DFT results

one-shot HSE06 on r2SCAN+rVV10 orbitals and geometries run on isolated slab with 6 metal-atom layers built from bulk P42/nmc HfO2 in the (101) orientation, 3.6 × 3.6 × 5.2 Å cell setting, bare surfaces, 1 Hf replaced by Mg in the topmost cation layer and 1 O removed from the slab per 45 Å² cell (remark: the same calculation in r2SCAN+rVV10 missed its lab check; includes the doped film's leaving its phase; includes the doped film's leaving its phase with the dopants in the middle) finished: segregation energy from the film's middle (negative if favorable) = -0.852 eV per Mg